Simulation summary

initially clean asymmetric-dimer Si(100)-p(2×2) with HCl added to a coverage of 3.4 × 10¹⁴ cm⁻², recoil ejection of H from the surface, kick along the outward normal to the H atom, which has 1 H-Si bond to the surface and lies 0.52 Å below the highest atom, 1.18 nm² cell at 0 K, one trajectory after a recoil of 3.722 eV
functional: r²SCAN molecular dynamics
force pulling the H back (at 2.13 fs): 2.96 eV/Å
force pulling the H back (at 4.94 fs): 2.46 eV/Å
force pulling the H back (at 9.17 fs): 0.80 eV/Å
force pulling the H back (at 15.22 fs): 0.31 eV/Å